We ran r2SCAN on Rb2SrNp2O7 (space group I4/mmm, tetragonal) and found that its absolute value of the spin moment μS at the Np site (SOC included) is 1.62 μB.
We ran r2SCAN+U+rVV10 on RbKMnI4 (space group P21/m) and found that its absolute value of the spin moment μS at the Mn site (SOC included) is 4.49 μB.
We ran r2SCAN on Rb2BaPuO5 (space group Immm, orthorhombic) and found that its absolute value of the spin moment μS at the Pu site (SOC included) is 1.81 μB.
When RbSr2PuBr8 (space group P2/m, monoclinic) is calculated with r2SCAN+rVV10, the absolute value of the spin moment μS at the Pu site (SOC included) is 4.65 μB and the total spin magnetization with SOC is 4.86 μB per formula unit.
We ran r2SCAN+U on RbPb2MoF8 (space group P2/m, monoclinic) and found that its absolute value of the spin moment μS at the Mo site (SOC included) is 1.77 μB.
When Fe2RhIr3 (space group Cmcm, orthorhombic) is calculated with r2SCAN, the absolute value of the spin moment μS at the Fe site (SOC included) is 3.18 μB and the absolute value of the spin moment μS at the Rh site (SOC included) is 0.66 μB.
We ran r2SCAN on RhSnRuO6 (space group P42nm, tetragonal) and found that its absolute value of the spin moment μS at the Rh site (SOC included) is 0.27 μB, its absolute value of the spin moment μS at the Ru site (SOC included) is 0.86 μB and its total spin magnetization with SOC is 1.01 μB per formula unit.
We ran r2SCAN+U on Li2Ba3UO6 (space group C2/m, monoclinic) and found that its absolute value of the spin moment μS at the U site (SOC included) is 0.84 μB.
We ran r2SCAN on Li3Pa3ZrSe8 (space group R-3m) and found that its absolute value of the spin moment μS at the Pa site (SOC included) is 1.14 μB and its absolute value of the spin moment μS at the Zr site (SOC included) is 0.44 μB.
We ran r2SCAN+U on SrLaCuSbO6 (space group Pc) and found that its absolute value of the spin moment μS at the Cu site (SOC included) is 0.72 μB.
When TlCu2(SeO3)2 (space group P-1, triclinic) is calculated with r2SCAN, the absolute value of the spin moment μS at the Cu site (SOC included) is 0.37 μB and the total spin magnetization with SOC is 1.00 μB per formula unit.
When TlReCl4 (space group P-1) is calculated with r2SCAN+rVV10, the absolute value of the spin moment μS at the Re site (SOC included) is 0.67 μB.
When BaSrSb (space group P4/nmm) is calculated with r2SCAN+rVV10, the absolute value of the spin moment μS at the Sr site (SOC included) is 0.21 μB.
We ran r2SCAN on Ta2WFe (space group Fm-3m, cubic) and found that its absolute value of the spin moment μS at the Fe site (SOC included) is 1.71 μB.
We ran r2SCAN+rVV10 on InTiTe2 (space group R3m, rhombohedral) and found that its absolute value of the spin moment μS at the Ti site (SOC included) is 0.88 μB.
We ran r2SCAN on YbRhF6 (space group Fm-3m, cubic) and found that its absolute value of the spin moment μS at the Yb site (SOC included) is 0.84 μB and its total spin magnetization with SOC is 0.91 μB per formula unit.
When Ti2CrIr2AuAl2 (space group P-4m2, tetragonal) is calculated with r2SCAN, the absolute value of the spin moment μS at the Ti site (SOC included) is 0.26 μB, the absolute value of the spin moment μS at the Cr site (SOC included) is 1.64 μB and the total spin magnetization with SOC is 1.15 μB per formula unit.
We ran r2SCAN+U on CsPu2F7 (space group Cmmm, orthorhombic) and found that its absolute value of the spin moment μS at the Pu site (SOC included) is 4.24 μB.
We ran r2SCAN+rVV10 on PbCr4Se8 (space group R-3m) and found that its absolute value of the spin moment μS at the Cr site (SOC included) is 2.81 μB, its absolute value of the spin moment μS at the Se site (SOC included) is 0.18 μB and its total spin magnetization with SOC is 10.35 μB per formula unit.
We ran r2SCAN+U on K2NpBr2Cl4 (space group I4/mmm, tetragonal) and found that its absolute value of the spin moment μS at the Np site (SOC included) is 2.73 μB.
When KAu2UI8 (space group P-1, triclinic) is calculated with r2SCAN+rVV10, the absolute value of the spin moment μS at the U site (SOC included) is 1.46 μB.
When NaLiNpBr6 (space group P-31c) is calculated with r2SCAN+rVV10, the absolute value of the spin moment μS at the Np site (SOC included) is 2.82 μB.
We ran r2SCAN on K2NaNpF6 (space group P21/c, monoclinic) and found that its absolute value of the spin moment μS at the Np site (SOC included) is 3.30 μB and its total spin magnetization with SOC is 3.88 μB per formula unit.
When NaTl2TiF6 (space group I4/mmm, tetragonal) is calculated with r2SCAN+U, the absolute value of the spin moment μS at the Ti site (SOC included) is 0.71 μB and the total spin magnetization with SOC is 1.00 μB per formula unit.
When Sr2NiWO6 (space group I4/m) is calculated with r2SCAN+U, the absolute value of the spin moment μS at the Ni site (SOC included) is 1.71 μB.
When RbLi2PuCl6 (space group R-3, rhombohedral) is calculated with r2SCAN+U, the absolute value of the spin moment μS at the Pu site (SOC included) is 4.56 μB and the total spin magnetization with SOC is 4.86 μB per formula unit.
When EuBiO2I (space group P21/m, monoclinic) is calculated with r2SCAN, the absolute value of the spin moment μS at the Eu site (SOC included) is 6.61 μB and the total spin magnetization with SOC is 6.93 μB per formula unit.
We ran r2SCAN on FePtCu2 (space group Pmm2, orthorhombic) and found that its absolute value of the spin moment μS at the Fe site (SOC included) is 3.22 μB and its absolute value of the spin moment μS at the Pt site (SOC included) is 0.27 μB.
When Ti5FeSn3 (space group Pbcm, orthorhombic) is calculated with r2SCAN, the absolute value of the spin moment μS at the Fe site (SOC included) is 2.45 μB.
When KSr2PuBr8 (space group P2/m, monoclinic) is calculated with r2SCAN+rVV10, the absolute value of the spin moment μS at the Pu site (SOC included) is 4.65 μB and the total spin magnetization with SOC is 4.86 μB per formula unit.
We ran r2SCAN+U on Cs3LiPu2Br9 (space group P-3m1, trigonal) and found that its absolute value of the spin moment μS at the Pu site (SOC included) is 5.01 μB and its total spin magnetization with SOC is 10.73 μB per formula unit.
We ran r2SCAN on HfCuAg (space group P4/nmm, tetragonal) and found that its absolute value of the spin moment μS at the Hf site (SOC included) is 0.16 μB and its total spin magnetization with SOC is 0.38 μB per formula unit.